Computed values

When AuNb (P4/mmm) is calculated with HSE, the bulk modulus is 195 GPa.
When Mg₅PbSe₆ (C2/m) is calculated with r²SCAN, the bulk modulus is 63 GPa.